Computed values

At the PET-MAD, by classical dynamics level, Zn$_3$BeTe$_4$ (I$\bar{4}$2m, No. 121) (temperature: 1200) shows a mean linear thermal expansion from 300 K to 1200 K in dynamics under a universal potential of 12.3 10⁻⁶/K.
According to PET-MAD, by classical dynamics, CaScPd2 (P4/mmm) (temperature: 1200) has a mean linear thermal expansion from 300 K to 1200 K in dynamics under a universal potential of 17.5 10⁻⁶/K.